Within DFT (PBE), a thin (110)-oriented layer of FePt (about 8 Å thick) is found to have a density of states N(E) averaged over approximately EF ± 0.2 eV of 1.088 states/eV per atom, a spin polarisation near the Fermi level of -51.51 % and a highest spin moment of any atom of 3.035 μ_B.
Within DFT (PBEsol), TiSiCO6 (P2) is found to have an average ε∞ of 3.164.
Within DFT (PBEsol), the (010) surface of As2Ga3Sb (Imm2) (18.5 Å film) is found to have an E_vac − E_CBM of 4.08 eV.
Al substituting for Si (site 3 of 6) in Si6Ge5Sn (P3m1) (5.56% Al) was studied in DFT (PBEsol), where its cell length a equals 3.972 Å, its unit-cell edge length c equals 19.67 Å, its mean distance between the dopant and its 4 nearest neighbours equals 2.457 Å and its relative change in volume per atom equals 0.634 %.